First-principles data

compound; space group; system; expt.; theory; remark; conduction-band effective mass [m₀]
orthorhombic WO₃; No. 60; -; WO3 (P21/c): electron mass = 0.9 m_e (298 K, approximate value); PBEsol; doubtful: the result may have an error that comes from the set-up or the analysis; 0.36
GeSc₂S₄; No. 66; -; -; PBEsol; doubtful: it relaxed to a cell whose proportions differ from the given one's by over 8%; 0.44
KPbCoH₆; No. 8; -; -; LDA; doubtful; 0.80
Ag₂AlGaSe₄; No. 82; -; -; r²SCAN; -; 0.13
C₇H₇ClO₄; No. 2; -; -; r2SCAN+D3(BJ); doubtful; 6.62
AgC₄N₃; No. 46; (010) in-plane biaxial strain of +1.6%; -; rev-vdW-DF2; doubtful; 4.29
InGa₆P₃As₄; No. 160; +3% equibiaxial strain in (0001), other strain components zero; -; r²SCAN; -; 0.05
Na2CaBe2F8; R-3m; -; -; r²SCAN; -; 0.62
BaZrPbO5; C2/c; -; -; r²SCAN; -; 0.40
Ta₂Se₅; No. 59; (001) in-plane biaxial strain of -2%; -; GLLB-SC; -; 0.45
KNbO3; Amm2; -; -; vdW-DF2; -; 0.57
CH₄N₂Se; No. 62; same cell size and shape as CH₄N₂S; -; r2SCAN+D3(BJ); -; 1.46
AlGa3N4; Amm2; -; -; LDA; -; 0.23
orthorhombic GeS; No. 62; shear strain of +5.4% between the [010] and [001] directions; -; r²SCAN; -; 0.32
CaZnSeTe; No. 160; -; -; AM05; -; 0.13
GeSb₂Te₄; -; atomically thin sheet, uniaxial strain of -2% parallel to the shortest primitive vector; -; LDA; -; 0.14